Formula, System, Method, Result
TS1 for Sc-N cleavage of Sc(OH)2(H2O)-NHSc(OH)2(H2O) (ScN cluster model) by aqueous F⁻, "3 further explicit waters, etchant at 1 mol/L, a path on which the metal first binds the new group; at this point: Sc-F forms", ωB97M-V/SMD//B3LYP-D4, Sc-N Wiberg bond order (bond to the leaving group) 0.49; intrinsic atomic orbital charge on the central Sc 1.40 e; intrinsic atomic orbital charge on the leaving N -1.03 e; Sc-F Wiberg bond order (forming bond) 0.07
transition state in the aqueous cleavage of the Sc-N bond of Sc(OH)2(H2O)-NHSc(OH)2(H2O) (a cluster model of ScN) by acid hydrolysis with H3O⁺, "3 further explicit waters, etchant at 1 mol/L, hydrolysis; at this point: Sc-N breaks and H transfer", ωB97M-V/SMD//B3LYP-D4, Sc-N Wiberg bond order (bond to the leaving group) 0.12; intrinsic atomic orbital charge on the central Sc 1.39 e; intrinsic atomic orbital charge on the leaving N -1.03 e